First-principles data

ordered Cu3Ta0.2Nb0.8S4 (P-42m), Zr_Nb by r2SCAN, against HSE06's band edges => ionization energy of the deepest defect level, measured from the nearer band edge 0.16 eV, acceptor CTL w.r.t. VBM 0.16 eV, classical capture barrier 75.76 eV, photon energy at the acceptor emission maximum 2.44 eV
AuP5O13 (P21), H_i by r2SCAN+rVV10, against HSE06's band edges => ionization energy of the deepest defect level, measured from the nearer band edge 0.75 eV, donor ionization energy 2.31 eV, acceptor CTL w.r.t. VBM 0.75 eV, formation energy of H_i⁺ at the VBM 0.49 eV